Calculated properties

## HgZnSe2 [Pna21], temperature: 600, bands: hse06, carriers: electrons, doping: 19
AMSET without the carriers' screening of phonons (r²SCAN's bands fitted to HSE06's, with spin-orbit coupling) results
μe (AMSET, 600 K): 221 cm2/V·s
μe (AMSET, 600 K, second-best axis): 219 cm2/V·s
relative contribution of polar optical phonons to electron scattering in the pure crystal at 600 K: 98 %
polar optical phonon scattering rate of electrons in the pure crystal at 600 K: 79.4 per ps
electron drift mobility μ computed using AMSET at a carrier density of 10¹⁹ cm⁻³ and 600 K: 162 cm2/V·s
electrical conductivity at an electron concentration of 10¹⁹ cm⁻³ and 600 K (AMSET): 259 S/cm